Calculations on a-Hf0.52Al0.24Ti0.18Sr0.06O1.82 with r2SCAN with HSE06's shift (remark: a learned potential made the glass) yield a calculated Tauc optical gap of 4.60 eV and an optical constant n at 633 nm of 2.012.
Calculations on amorphous Al54Hf46 oxide with r2SCAN with HSE06's shift (remark: a learned potential made the glass) yield a calculated Tauc optical gap of 5.78 eV and an optical constant n at 633 nm of 1.905.
With r2SCAN with HSE06's shift, we obtain for a-La0.27Te0.73O1.865 (remark: a learned potential made the glass) a calculated Tauc optical gap of 3.76 eV and an optical constant n at 633 nm of 2.066.